Computed values

Calculations on Cu2MnGeSe4 (space group Pmn21) with PET-OMat corrected by r²SCAN, by classical dynamics (remark: an upper limit) yield a log₁₀ D*_Cu (600 K, perfect crystal, value or upper limit) of -8.44 log₁₀ of cm²/s and a base-10 logarithm of the copper ion conductivity (or its upper limit) in the pristine crystal at 600 K from molecular dynamics using a DFT-corrected interatomic potential of -3.91 S/cm.
With PET-MAD corrected by r²SCAN, by classical dynamics, we obtain for Cu1 N1 S1 Zr1 (space group R-3m) (element: Cu, temperature: 600, vacancies: 0) a log₁₀ D*_Cu (600 K, perfect crystal, value or upper limit) of -7.00 log₁₀ of cm²/s, a base-10 logarithm of the copper ion conductivity (or its upper limit) in the pristine crystal at 600 K from molecular dynamics using a DFT-corrected interatomic potential of -1.94 S/cm and an activation energy for Cu diffusion in the perfect crystal from MD with a DFT-corrected potential of 0.58 eV.
With PET-MAD corrected by r²SCAN, by classical dynamics, we obtain for Cu29 Se16 (space group P1) a log₁₀ D*_Cu (600 K, perfect crystal, value or upper limit) of -5.28 log₁₀ of cm²/s.
With PET-MAD corrected by r²SCAN, by classical dynamics, we obtain for CuZr3S6 (space group P31m) (element: Cu, temperature: 600, vacancies: 0) a log₁₀ D*_Cu (600 K, perfect crystal, value or upper limit) of -5.19 log₁₀ of cm²/s.
Calculations on Cu7Se4 (space group P-3m1) with PET-MAD corrected by r²SCAN, by classical dynamics yield a log₁₀ D*_Cu (600 K, perfect crystal, value or upper limit) of -5.30 log₁₀ of cm²/s.
Calculations on Cu15Zr16N16S16 (space group R3m) (element: Cu, temperature: 600, vacancies: 0) with PET-MAD corrected by r²SCAN, by classical dynamics yield a log₁₀ D*_Cu (600 K, perfect crystal, value or upper limit) of -5.63 log₁₀ of cm²/s and an activation energy for Cu diffusion in the perfect crystal from MD with a DFT-corrected potential of 0.26 eV.
Calculations on Cu2S (space group P43212) (element: Cu, temperature: 600, vacancies: 0) with PET-MAD corrected by r²SCAN, by classical dynamics yield a log₁₀ D*_Cu (600 K, perfect crystal, value or upper limit) of -4.93 log₁₀ of cm²/s, a base-10 logarithm of the copper ion conductivity (or its upper limit) in the pristine crystal at 600 K from molecular dynamics using a DFT-corrected interatomic potential of 0.62 S/cm and an activation energy for Cu diffusion in the perfect crystal from MD with a DFT-corrected potential of 0.19 eV.
With PET-OMat corrected by r²SCAN, by classical dynamics, we obtain for Cu1 S2 Ti1 (space group R3m) (element: Cu, temperature: 600, vacancies: 0) a log₁₀ D*_Cu (600 K, perfect crystal, value or upper limit) of -6.28 log₁₀ of cm²/s and an activation energy for Cu diffusion in the perfect crystal from MD with a DFT-corrected potential of 0.37 eV.
Calculations on ordered CuGaTe1.5S0.5 (space group C2) with PET-MAD corrected by r²SCAN+rVV10, by classical dynamics (remark: an upper limit) yield a log₁₀ D*_Cu (600 K, perfect crystal, value or upper limit) of -8.30 log₁₀ of cm²/s and a base-10 logarithm of the copper ion conductivity (or its upper limit) in the pristine crystal at 600 K from molecular dynamics using a DFT-corrected interatomic potential of -3.81 S/cm.